Computed values

[HISS] N occupying the oxygen site in underdense a-InGaZnO₄ (ρ = 5.24 g cm⁻³), original O-site coordination: Ga, Zn and In at 1.91, 1.95 and 2.17 Å, respectively (remark: a learned potential made the glass; not checked against measurements, and a related check on crystals missed; one site in one model): transition level (-1/+1) below E_c = 1.86 eV, transition level (-1/+1) above E_v = 1.69 eV
[DD-PBE0] amorphous indium gallium oxide (In:Ga = 3:1) with self-trapped holes forming a peroxide defect of charge +2, in the few-Å vicinity of a VBM O atom, initially threefold coordinated (Ga 1.90 Å, In 2.13 Å, In 2.18 Å) (remark: a learned potential made the glass; not checked against measurements, and a related check on crystals missed; a single hole may be bound too weakly; one site in one model; includes a lasting rearrangement of the glass): double donor level (+1/+2) below E_c = 1.11 eV, double donor level (+1/+2) above E_v = 1.92 eV